First-principles data

pristine C54 TiSi2(001), surface Ti atom (bonded to 7 Si, and to N of the adsorbate; 0.2 Å above the adsorbate-free surface's top heavy atom; one of 2 alike) beside intact adsorbed Ta(NtBu)(NEt2)3, adsorption density 0.64 nm⁻²
functional: r2SCAN+rVV10
remark: the thin slab distorts; the surface is metastable, as it has a lower form; partly dissociated, with a bond stretched by over 18%; at best metastable, as a reacted form is lower; a bond of the surface opens
minimum bond distance r_min(Ti–Si): 2.56 Å
d_max(Ti–Si): 2.80 Å
Ti–N bond length to the adsorbate: 2.09 Å